With HSE06 on r2SCAN geometries, we obtain for an O atom (bonded to 2 In and 1 Zn; to 3 In and 1 Zn without the defect; 3.43 Å from the defect) at interstitial H (charge -1; as a hydroxyl; nearest metals Ga at 2.4 Å, In at 2.5 Å, In at 2.6 Å, Zn at 2.7 Å and In at 3.0 Å) in amorphous In-Ga-Zn-O (In:Ga:Zn = 2:1:1) (remark: such values missed their lab check; a learned potential made the glass; it may ionize in a larger cell; metals trap two of the electrons, and in HSE06 such forms are almost never as stable as charge +1) a ¹⁷O quadrupole coupling constant (C_Q) of -3.35 MHz.
With HSE06 on r2SCAN geometries, we obtain for an O atom (bonded to 1 In, 1 Ga and 1 Zn; 3.56 Å from the defect) at interstitial H (charge -1; as a hydroxyl; nearest metals In at 2.5 Å, In at 2.6 Å, Zn at 2.6 Å, Zn at 2.8 Å and In at 2.9 Å) in amorphous In-Ga-Zn oxide (In:Ga:Zn = 1:1:2) (remark: such values missed their lab check; a learned potential made the glass; metals trap two of the electrons, and in HSE06 such forms are almost never as stable as charge +1) a ¹⁷O quadrupole coupling constant (C_Q) of 4.92 MHz.
With rev-vdW-DF2, we obtain for an ordered monolayer of the thiol C12H10S (R-SH → RS* + H*, R = biphenyl-4-yl, H* on a surface anion) on bare m-ZrO2(-111) surface (surface density 2.25 molecules per nm², 1 in each cell) an average number of bonds to the surface of 2 per molecule and an avg. bond length, adsorbate S to substrate Zr of 2.78 Å.
Calculations on polar orthorhombic (Pca21) Hf0.5Zr0.5O2 with Al on 3.12% of the cation sites, Ga on 3.12% of the cation sites and compensating vacancies on 1.56% of the O sites (stress-free, one quasi-random Hf15Zr15AlGaO63 cell, single domain, axis 1 the long one and 3 along the polarization as counted from fluorite) with r2SCAN+rVV10 (remark: not checked against measurements) yield a piezoelectric modulus d33 of -2.0 pm/V, a piezoelectric modulus d31 of -4.4 pm/V, a piezoelectric modulus d32 of -2.4 pm/V, a piezoelectric modulus d15 of -5.3 pm/V, a piezoelectric modulus d24 of 15.3 pm/V and a d33,f with in-plane substrate clamping, along c of -3.91 pm/V.
With r2SCAN with HSE06 band edges, we obtain for interstitial As in tetragonal BaTiO3 in P4mm (in the growth that favours it most, with chemical potentials relative to the elements of 0 eV for As) (remark: the perfect host is probably unstable at 0 K; a lower state may be missing; not checked against measurements) a defect formation energy at the valence band maximum (q = +4) of -2.81 eV, a defect formation energy at the valence band maximum (q = +3) of -1.50 eV, a defect formation energy at the valence band maximum (q = +1) of 4.60 eV, a defect formation energy at the valence band maximum (q = 0) of 7.61 eV, a defect formation energy at the valence band maximum (q = -1) of 10.17 eV and a defect formation energy E^f for a mid-gap Fermi level of 3.46 eV.
Calculations on an In atom (with a share of the trapped electrons; neighbours O at 2.07, 2.17 and 2.19 Å; nearest metal Ga at 2.66 Å; 1.62 Å from the defect) at an O vacancy (charge 0; the missing O was bonded to 1 In, 1 Ga and 1 Zn; nearest metals In at 1.6 Å, Ga at 1.7 Å, Zn at 2.2 Å, Zn at 3.0 Å and Ga at 3.6 Å) in non-crystalline InGaZnO4 with DFT (r2SCAN) (remark: such values missed their lab check, which had only other elements; a learned potential made the glass) yield a ¹¹⁵In nuclear quadrupole coupling constant (C_Q) of 301 MHz and an asymmetry parameter of the nuclear quadrupole interaction of 0.56.
Calculations on gaseous GeCl3(NEtMe) (name: trichloro(ethylmethylamino)germane) with binary-encounter-Bethe (BEB) theory on Hartree-Fock orbitals with an ωB97M-V threshold (remark: not checked against measurements) yield a maximum total EI cross section of 21.4 Å² and an electron energy E_max at peak ionization cross section of 74 eV.
With r2SCAN+rVV10, we obtain for an F atom (bonded to In of the surface) of reacted XeF2 (split into Xe (with no bond to the surface), F (on P) and F (on In)) on bare InP(110) (coverage 0.68 per nm²) (remark: other products may be lower) an adsorbate–surface F–In bond length of 1.98 Å and a height relative to the topmost heavy atom of the surface before adsorption of 1.3 Å.